Hg₃Zn₂SeTe₄ [Cm, no. 8]; PBE; lowest ω_opt(Γ) (< 0 if imaginary): 21.74 cm-1
WSe₂ (tungsten(IV) selenide), sheet; HSE06; ionization potential (IP): 5.51 eV
TaWMo [Fmm2, no. 42]; r²SCAN (remark: doubtful: it includes the strain energy of another functional's geometry); enthalpy of formation: -0.07 eV/atom
Sn₄Si₃GeO₁₆ [Imm2, no. 44], neutral O vacancy (VO) (site 6 of 8), 24-atom simulation cell; HSE06+D3(BJ); calculated maximum gap around the Fermi energy: 2.433 eV; calculated energy of the lowest unoccupied state relative to the highest occupied state: 2.433 eV
GaAlO₃ [R3c, no. 161], Ge substituting for Al (GeAl), site fraction 1/8; BLYP (remark: doubtful: it includes the strain energy of another functional's geometry); substitution energy E_sub: 6.61 eV
GeSi₅ [C2/m, no. 12]; PBEsol; enthalpy of formation: 0.01 eV/atom
ZrTiSi4 [F222], (110) surface, 6.4 Å film; PBE; surface energy σ: 1.96 J/m²
TaMoS₄ [P-6m2, no. 187], Sb substituting for Ta (SbTa), Sb doping level: 8.33%; PBE+D3(BJ); length of lattice vector a: 3.240 Å; c lattice constant: 12.03 Å; average distance from the impurity site to the 6 nearest atoms: 2.577 Å; lattice volume change on a per-atom basis: 0.900 %